Calculated properties

Within r²SCAN+rVV10, SrSnS2 (P21/c) is found to have a highest phonon frequency of 298 cm-1, a highest longitudinal phonon frequency at gamma of 298 cm-1, a mean phonon frequency of 157 cm-1, a Debye temperature of the mean phonon frequency of 302 K, a widest phonon gap of 16 cm-1 and a zero point energy of 29.3 meV/atom.
Ca3SbP (Pmmn) was studied in r²SCAN+rVV10, where its highest phonon frequency equals 317 cm-1, its highest longitudinal phonon frequency at gamma equals 317 cm-1, its mean phonon frequency equals 162 cm-1, its Debye temperature of the mean phonon frequency equals 310 K, its widest phonon gap equals 0 cm-1 and its zero point energy equals 30.1 meV/atom.
Within r²SCAN, Bi3Al5S12 (Ia-3d) is found to have a highest phonon frequency of 504 cm-1, a mean phonon frequency of 229 cm-1, a Debye temperature of the mean phonon frequency of 439 K, a widest phonon gap of 0 cm-1, a zero point energy of 42.6 meV/atom and an isochoric specific heat at 298 K of 0.385 J/(g K).
Rb2AgPS4 (P-1) was studied in r²SCAN+rVV10, where its highest phonon frequency equals 580 cm-1, its highest longitudinal phonon frequency at gamma equals 580 cm-1, its mean phonon frequency equals 193 cm-1, its Debye temperature of the mean phonon frequency equals 370 K, its widest phonon gap equals 107 cm-1 and its zero point energy equals 35.9 meV/atom.